Compound & Space group & System & Theory & Remark & Result \\
\hline
non-crystalline In–Ga–Zn oxide with [In]:[Ga]:[Zn] = 2:1:2 & - & O atom (bonded to 2 In and 1 Zn; to 3 In and 1 Zn without the defect; 3.48 Å from the defect) at an O vacancy (charge +2; the missing O was bonded to 2 In, 1 Ga and 1 Zn; nearest metals Ga at 1.6 Å, Zn at 2.1 Å, In at 2.6 Å, In at 2.8 Å and Zn at 3.4 Å) & r²SCAN & not checked against measurements; a learned potential made the glass; without the cell's charged background, about 0.2 eV higher per unit of positive charge; with the core hole its sign may differ & initial-state O 1s core-level binding energy shift relative to the O average in the defect-free film -0.56 eV; defect-induced initial-state shift in the O 1s binding energy of the same atom -0.02 eV \\
Si & Fd-3m & Ir on Si's site at the perfect 60° dislocation, Burgers vector 1/2⟨110⟩, line along ⟨110⟩, glide plane (111), core structure: glide set, with a 5/7 ring and its core atoms paired along the line, one defect per 15.4 Å of line & HSE06 on r2SCAN geometries & not checked against measurements & most stable charge state at the dislocation core with the Fermi level at mid-gap -1 e; most stable charge state in the bulk with the Fermi level at mid-gap 1 e; charge transition level ε(0/-1) at the dislocation core, relative to the bulk VBM 0.45 eV; +1/0 charge-state transition energy in the bulk crystal, away from the dislocation, referenced to the bulk valence band edge 0.61 eV; 0/-1 charge-state transition energy in the bulk crystal, away from the dislocation, referenced to the bulk valence band edge 0.93 eV \\